First-principles data

| formula | symmetry | case | theory | result |
|---|---|---|---|---|
| TiW | I4/mmm | - | WC | density of states N(E) averaged over approximately E<sub>F</sub> ± 0.2 eV 1.433 states/eV per atom |
| SrGa<sub>3</sub> | R-3m | - | r2SCAN+D4 | density of states N(E) averaged over approximately E<sub>F</sub> ± 0.2 eV 0.295 states/eV per atom; ⟨v<sub>F</sub>⟩ 8.037 10⁵ m/s |
| Ti<sub>4</sub>Ta<sub>4</sub>CrMo | P-1 | - | GGA-PBEsol | density of states N(E) averaged over approximately E<sub>F</sub> ± 0.2 eV 1.255 states/eV per atom |
| Hf<sub>4</sub>GaP | I422 | - | r2SCAN+D3(BJ) | density of states N(E) averaged over approximately E<sub>F</sub> ± 0.2 eV 0.351 states/eV per atom |
| Ti<sub>3</sub>Cu<sub>2</sub> | I4/mmm | - | r²SCAN | density of states N(E) averaged over approximately E<sub>F</sub> ± 0.2 eV 1.042 states/eV per atom |
| MoFeCoSi | F-43m | - | HSE | density of states N(E) averaged over approximately E<sub>F</sub> ± 0.2 eV 0.411 states/eV per atom; near-E<sub>F</sub> spin polarization 86.89 %; Voigt–Reuss–Hill shear modulus 72.41 GPa; Hill-averaged Young's modulus 195.5 GPa; C<sub>11</sub> 260.6 GPa; C<sub>12</sub> 196.0 GPa |
| Cd<sub>3</sub>Sn<sub>2</sub>SeTe<sub>4</sub> | I4mm | - | TASK | density of states N(E) averaged over approximately E<sub>F</sub> ± 0.2 eV 0.105 states/eV per atom |
| NiCu<sub>2</sub>Zn | P4/mmm | - | GGA-PBEsol | density of states N(E) averaged over approximately E<sub>F</sub> ± 0.2 eV 0.275 states/eV per atom; ⟨v<sub>F</sub>⟩ 6.646 10⁵ m/s; free-carrier plasma energy averaged over all directions 5.877 eV; Drude ħω_p (ab-plane component) 6.498 eV; free-carrier plasma energy in the c direction 4.378 eV; direction-averaged resistivity scaling figure of merit (ρ<sub>0λ</sub>) 11.32 10⁻¹⁶ Ω m² |
| Ba<sub>2</sub>CoAl | R3m | in the Ba<sub>2</sub>CoGa lattice | r²SCAN | density of states N(E) averaged over approximately E<sub>F</sub> ± 0.2 eV 1.149 states/eV per atom; ⟨v<sub>F</sub>⟩ 2.068 10⁵ m/s |
| TiWCu | P4/nmm | +2.4% (110) biaxial strain | LAK | density of states N(E) averaged over approximately E<sub>F</sub> ± 0.2 eV 0.488 states/eV per atom |
| Hf<sub>2</sub>AlC | R3m | - | GGA-PBEsol | density of states N(E) averaged over approximately E<sub>F</sub> ± 0.2 eV 0.294 states/eV per atom; ⟨v<sub>F</sub>⟩ 5.309 10⁵ m/s |
| Ti2SSe2Te | P3m1 | - | rVV10 | density of states N(E) averaged over approximately E<sub>F</sub> ± 0.2 eV 0.411 states/eV per atom; Voigt–Reuss–Hill shear modulus 20.86 GPa; Hill-averaged Young's modulus 52.55 GPa; C<sub>11</sub> 99.09 GPa; C<sub>12</sub> 26.50 GPa; C<sub>13</sub> 15.50 GPa |
| W<sub>2</sub>Nb | Cmmm | - | HSE | density of states N(E) averaged over approximately E<sub>F</sub> ± 0.2 eV 0.367 states/eV per atom |
| Pd<sub>7</sub>In | I4/mmm | +2% [100] uniaxial strain | DFT-LDA | density of states N(E) averaged over approximately E<sub>F</sub> ± 0.2 eV 1.306 states/eV per atom |
| Sn2Si3C4Ge | P3m1 | - | GGA-PBEsol | density of states N(E) averaged over approximately E<sub>F</sub> ± 0.2 eV 0.110 states/eV per atom; Voigt–Reuss–Hill shear modulus 77.86 GPa; Hill-averaged Young's modulus 196.2 GPa; C<sub>11</sub> 227.2 GPa; C<sub>12</sub> 71.15 GPa; C<sub>13</sub> 80.21 GPa |
| ZrWMoN<sub>2</sub> | Cc | - | LAK | density of states N(E) averaged over approximately E<sub>F</sub> ± 0.2 eV 0.350 states/eV per atom |
| Zn<sub>5</sub>S<sub>2</sub>SeTe<sub>2</sub> | C2/m | - | GGA-PBEsol | density of states N(E) averaged over approximately E<sub>F</sub> ± 0.2 eV 0.184 states/eV per atom |
| Ti<sub>3</sub>In | I4/mmm | uniaxial strain ∥ [001]: +2%, transverse dimensions constant | GGA-PBEsol | density of states N(E) averaged over approximately E<sub>F</sub> ± 0.2 eV 0.969 states/eV per atom; ⟨v<sub>F</sub>⟩ 2.394 10⁵ m/s; strain-induced change in total energy 3.876 meV atom⁻¹; stress along the uniaxial loading direction (positive for tension) 3.399 GPa |
| Nb6VZn | I4/mmm | - | SG4 | density of states N(E) averaged over approximately E<sub>F</sub> ± 0.2 eV 1.211 states/eV per atom |
| Pt3Al | Pm-3m | -0.75% uniaxial strain along [111] | mBEEF | density of states N(E) averaged over approximately E<sub>F</sub> ± 0.2 eV 0.567 states/eV per atom; ⟨v<sub>F</sub>⟩ 4.077 10⁵ m/s; strain-induced change in total energy 0.928 meV atom⁻¹; stress along the uniaxial loading direction (positive for tension) -2.833 GPa |
| 1T-vanadium diselenide | P-3m1 | +2% [0001] uniaxial strain | DFT-LDA | density of states N(E) averaged over approximately E<sub>F</sub> ± 0.2 eV 0.734 states/eV per atom; ⟨v<sub>F</sub>⟩ 3.325 10⁵ m/s; largest local spin magnetic moment μ<sub>spin</sub> 0.000 Bohr magnetons; near-E<sub>F</sub> spin polarization 0.19 % |
| Hf3ZrN2S2 | P3m1 | - | DFT-LDA | density of states N(E) averaged over approximately E<sub>F</sub> ± 0.2 eV 0.395 states/eV per atom |
| La<sub>2</sub>ScGa<sub>2</sub> | Immm | - | optB86b-vdW | density of states N(E) averaged over approximately E<sub>F</sub> ± 0.2 eV 1.102 states/eV per atom |
| CsCl-type PdIn | - | -2% (111) biaxial strain | DFT-LDA | density of states N(E) averaged over approximately E<sub>F</sub> ± 0.2 eV 0.332 states/eV per atom; ⟨v<sub>F</sub>⟩ 10.46 10⁵ m/s; strain-induced change in total energy 10.01 meV atom⁻¹; avg. in-plane stress (+ = tension) -4.931 GPa |
| TaNb<sub>2</sub>VC<sub>4</sub> | P3m1 | in the TaNb<sub>2</sub>SiC<sub>4</sub> lattice | BEEF-vdW | density of states N(E) averaged over approximately E<sub>F</sub> ± 0.2 eV 0.426 states/eV per atom |
| Ru2GeAl | P4/mmm | on the lattice of Ru2GeSn | DFT-LDA | density of states N(E) averaged over approximately E<sub>F</sub> ± 0.2 eV 0.629 states/eV per atom; ⟨v<sub>F</sub>⟩ 4.138 10⁵ m/s |
| TaSiP | P4/nmm | in the TaSiAs lattice | HSE | density of states N(E) averaged over approximately E<sub>F</sub> ± 0.2 eV 0.176 states/eV per atom |
| HfCuGe | P6<sub>3</sub>/mmc | - | DFT-LDA | density of states N(E) averaged over approximately E<sub>F</sub> ± 0.2 eV 0.360 states/eV per atom |
| Ti<sub>3</sub>Zr | P-6m2 | - | r²SCAN | density of states N(E) averaged over approximately E<sub>F</sub> ± 0.2 eV 0.910 states/eV per atom; ⟨v<sub>F</sub>⟩ 2.625 10⁵ m/s; free-carrier plasma energy averaged over all directions 3.297 eV; Drude ħω_p (ab-plane component) 3.609 eV; free-carrier plasma energy in the c direction 2.560 eV; direction-averaged resistivity scaling figure of merit (ρ<sub>0λ</sub>) 15.56 10⁻¹⁶ Ω m² |
| Zr<sub>2</sub>MoAg | P4/mmm | - | HISS | density of states N(E) averaged over approximately E<sub>F</sub> ± 0.2 eV 0.624 states/eV per atom; ⟨v<sub>F</sub>⟩ 4.708 10⁵ m/s |
| CaC2-type yttrium dicarbide | - | -1% (001) biaxial strain | SOGGA | density of states N(E) averaged over approximately E<sub>F</sub> ± 0.2 eV 0.248 states/eV per atom; ⟨v<sub>F</sub>⟩ 9.536 10⁵ m/s; strain-induced change in total energy 2.625 meV atom⁻¹; avg. in-plane stress (+ = tension) -3.092 GPa |
| GaAlNAs | Pmn2<sub>1</sub> | in the GaAlNP lattice | r²SCAN | density of states N(E) averaged over approximately E<sub>F</sub> ± 0.2 eV 0.055 states/eV per atom |